zinc-blende InAs, Au substitutional on In by DD-RSH-CAM => nearest-neighbour Au–As distance, charge state 0 2.51 Å, Au dopant offset from the lattice site at q = 0 0.07 Å, nearest-neighbour Au–As distance, charge state -1 2.52 Å, Au dopant offset from the lattice site at q = -1 0.00 Å
CuAu-ordered GaAlAs$_{2}$, interstitial Au atom, ordered phase of the alloy by HSE06 => nearest-neighbour Au–As distance, charge state +1 2.53 Å, nearest-neighbour Au–As distance, charge state -1 2.41 Å
zinc-blende AlAs (space group F-43m), Au on Al's site by r2SCAN (remark: this charge state isn't settled) => nearest-neighbour Au–As distance, charge state 0 2.49 Å, Au dopant offset from the lattice site at q = 0 0.19 Å